First-principles data

Crystal & Symmetry & Case & Theory & Remark & Result \\
\hline
Ga₂Al₂GeO₈ & C2/m, no. 12 & +1.2% [001] uniaxial strain & MACE-MPA-0+D3(BJ) (machine-learned potential) & - & atomic volume 10.7 A^3/atom \\
SrHfCu₂Sb₄ & P4mm, no. 99 & P = 6 GPa & rSCAN & - & density of states within about 0.2 eV of the Fermi energy 0.331 states/eV per atom \\
HfNiGe & F4̄3m, no. 216 & (001) in-plane biaxial strain of -2% & GGA-PBEsol & without LO-TO splitting & ω_max(Γ) 262 cm⁻¹ \\
ordered Ge₀.₅Si₂.₅N₄ & I4̄, no. 82 & (110) in-plane biaxial strain of +3% & GLLB-SC & - & computed band gap 4.73 eV \\
Ge₂BiGaTe₅ & R3m, no. 160 & - & rev-vdW-DF2 & - & atomic volume 29.5 A^3/atom \\
ZnHgSTe & Pmm2 & +3% shear strain between [100] and [001] & Stillinger-Weber (force field) & - & lowest optical-branch frequency at the BZ center (negative for an imaginary mode) 83.44 cm⁻¹ \\
Ge₇Si₅ & R3, no. 146 & - & r²SCAN & - & formation energy per atom 0.03 eV/atom \\
TaNbW₂S₈ & Pmm2, no. 25 & - & r2SCAN+rVV10 & doubtful: it includes the strain energy of another functional's geometry & formation energy per atom -1.09 eV/atom \\